## CdHgZn2Te4 [P-4m2, tetragonal], Se replacing Te (next to 2 Hg and 2 Zn), 25% Se-doped
r2SCAN results
calculated widest gap in the density of states around E_F: 0.746 eV
calculated highest occupied to lowest unoccupied eigenvalue gap: 0.746 eV

## B5P3AsSb [R3m, rhombohedral], Ge replacing P (site 3 of 3), 1-in-12 replacement
PBEsol results
ΔE_sub: 1.4 eV

## TaO2F (tantalum dioxyfluoride) [Ima2, orthorhombic], Mo replacing Ta, 1-in-8 replacement
r2SCAN results
largest atomic spin magnetic moment: 0.733 μB

## ScCuSSe [C2/m, monoclinic]
HISS results
effective mass of electrons: 0.94 m_0

## CrB4 (chromium tetraboride) [Pnnm, orthorhombic], (001) slab, film 4.2 angstroms in thickness
BEEF-vdW results
remark: doubtful: it includes the strain energy of another functional's geometry
surface formation energy: 3.4 J/m²

## Ba2AuP [R3m], (11-20) surface, 11.4 Å film
HSE06 results
calculated smallest valence-to-conduction band gap at the same k-point: 1.209 eV

## Pb2CdSeTe2 [C2/m, monoclinic]
HSE06 results
separation of the closest pair of atoms: 2.854 Å

## Ti6WIr5 [Cmmm], (010) surface, 6.4 Å film
PBEsol results
WF: 4.5 eV

## VRuGa [I4mm, tetragonal]
r2SCAN results
volume per atom: 14 A^3/atom

## GeAl2O4 [Ama2, orthorhombic], neutral Ge interstitial, 42-site supercell
DD-r2SCANH results
calculated widest gap in the density of states around E_F: 3.917 eV
calculated highest occupied to lowest unoccupied eigenvalue gap: 3.917 eV

## Sc3SiSe [P21/m]
r2SCAN results
separation of the closest pair of atoms: 2.678 Å

## Ga4N3As [Cm, monoclinic], (010) slab, film 6.7 angstroms in thickness
HSEsol results
electron affinity: 3.9 eV

## InTeS2 [R-3m, rhombohedral], (11-20) slab, film 7.5 angstroms in thickness
SevenNet-l3i5 (machine-learned potential) results
surface formation energy: 0.1 J/m²

## TeO3 [C2/m], sheet, 2 layers
rVV10 results
E_vac − E_VBM: 9.2 eV

## Ga3P2As [Pm, monoclinic], Te replacing As (site 1 of 2), 12.5% Te-doped
r2SCAN results
a: 6.800 Å
lattice parameter b: 3.929 Å
lattice parameter c: 9.597 Å
doped-site bond distance d_avg, averaged over the 4 nearest neighbours: 2.667 Å
change in average atomic volume: 1.559 %

## SnSi2Ge6C [Cm, monoclinic]
BLYP results
remark: doubtful: it includes the strain energy of another functional's geometry
mixing enthalpy with respect to Cm SnSi8C and Cm SnGe8C: 19.03 meV/atom

## Mg4SnSe2STe2 [Pm]
WC results
remark: doubtful: it includes the strain energy of another functional's geometry
mixing enthalpy with respect to R3m Mg4SnS3Te2 and R3m Mg4SnSe3Te2: 4.171 meV/atom

## YAgTe2 [P-42_1m, tetragonal]
BEEF-vdW results
compression modulus: 39 GPa

## Ir4InSe8 [I-4m2, tetragonal]
HSE06 results
density of states within about 0.4 eV of the Fermi energy: 0.497 states/eV per atom

## ScRhGa5 [P4/mmm, tetragonal], Ni replacing Rh, 1-in-4 replacement
HSE06 results
density of states within about 0.4 eV of the Fermi energy: 0.242 states/eV per atom

## HfCrRuAl [F-43m, cubic], neutral Ru vacancy defect, 32-site supercell
TM results
M_tot per cell: 26 μB
largest atomic spin magnetic moment: 3.106 μB

## Co4Cu [R-3m, rhombohedral]
LDA results
remark: doubtful: it includes the strain energy of another functional's geometry
formation enthalpy: 0.1 eV per atom

## Hf2CuSi4 [Cmcm, orthorhombic]
r2SCAN results
density of states within about 0.4 eV of the Fermi energy: 0.240 states/eV per atom

## Ti6N [P-31m], neutral Ti interstitial, 28-atom cell
PBEsol results
density of states within about 0.4 eV of the Fermi energy: 0.972 states/eV per atom